Calculated properties

Compound & System & Functional & Remark & Adsorption energy before reaction (negative if bound) [eV] & Reaction energy (from the separated reactants to the separated products) [eV] & Reaction energy (from the separated reactants to the separated products, at the best site found) [eV] & Reaction energy (from the separated reactants to the adsorbed products, before desorption) [eV] & Desorption energy of the gaseous product [eV] \\
\hline
α-cristobalite SiO$_{2}$(101) with a single-silanol density of 4.9 nm⁻² & reaction Y-O-H* + InMe3 → Y-O-InMe2* + CH4 (next cycle's ligand exchange; following O-H* + YCp3 → O-Y(C5H5)2* + CpH and then O-Y(C5H5)2* + H2O → O-Y(C5H5)(OH)* + CpH and then O-Y(C5H5)(OH)* + H2O → O-Y(OH)2* + CpH; the grafted Y is bonded to three O and one OH of the surface), 1.63 nm² supercell & RPBE//r²SCAN+rVV10 & not checked against measurements; a surface group had already gained or lost an atom, unlike in the equation; the reference surface relaxed to a lower form; the starting fragment isn't quite the equation's & -0.09 & -0.36 & -0.93 & -0.29 & -0.06 \\